formula  space group  case  theory  remark  result
YIn3S6  P21/m  Mg on Y's site  r²SCAN with HSE06 band edges  -  PL band width W(300 K) for electron capture by the 0 state 0.44 eV
orthorhombic Cu$_{2}$MgSiSe$_{2}$S$_{2}$  Fmm2  interstitial hydrogen (H$_\text{i}$)  r²SCAN with HSE06 band edges  -  E(1+/1−) - E$_{VBM}$ 1.01 eV; E$_{CBM}$ - E(1+/1−) 1.40 eV
rock-salt CaSe  Fm-3m  self-trapped hole  r²SCAN+rVV10  no self-trapped carrier was found  trapping energy E$_{trap}$ 0.00 eV
HfTi2O  Cmmm  (021) surface, ending in Ti over HfO  r²SCAN  -  vertical relaxation of surface titanium (negative towards the centre of the slab) -0.21 Å
monoclinic C$_{10}$H$_{18}$N$_{2}$O$_{7}$(010)  Pc  terminated by H (out of CHO) over O (out of CO), HO (out of H$_{2}$O), H (out of H$_{2}$O), CH, C (out of CO), CO (out of CHO) and C  r²SCAN+rVV10  -  surface energy σ 0.26 J m⁻²
cubic Cd$_{3}$BeTe$_{4}$ (cadmium beryllium telluride)  P$\bar{4}$3m  tellurium interstitial (Te$_\text{i}$), under the most favorable growth conditions for the defect  r²SCAN+rVV10 with HSE06 band edges  -  formation energy with the Fermi level at midgap 1.67 eV
monoclinic AgZrO(AsO$_{4}$)  C2/c  (100)-oriented surface, terminated by O over O and AgZrOAs, from the bulk band edges  HSE06  -  CBM depth below vacuum 3.54 eV
trigonal Sr-Ni compound Sr$_{2}$Ni$_{3}$  P$\bar{3}$m1  -  r²SCAN+rVV10  -  ΔH$_{f}$ -0.02 eV atom⁻¹
4H-silicon carbide  -  complex of sulfur replacing carbon and a carbon interstitial (S$_\text{C}$–C$_\text{i}$)  r²SCAN  S_C–C_i(0) has rearranged away from the named sites  E(1+/0) - E$_{VBM}$ 0.77 eV
Ag2P3  C2/m  interstitial H, in the growth that favours it most  r²SCAN with HSE06 band edges  -  formation energy with the Fermi level at midgap 1.21 eV
alpha-quartz SiO2  P3221  Ga on Si's site next to interstitial Li  PBE0  Ga_Si–Li_i(-2) can rearrange into a lower defect; the host may rearrange around Ga_Si–Li_i(-2); some electrons of Ga_Si–Li_i(-2) may be the host's own; Ga_Si–Li_i can rearrange into a lower defect  E(0/2−) - E$_{VBM}$ 7.82 eV
triclinic BiPd$_{2}$O$_{4}$ (bismuth palladium oxide)  P$\bar{1}$  (001)-oriented surface, terminated by a half layer of Pd over BiO  r²SCAN  -  surface energy σ 1.10 J m⁻²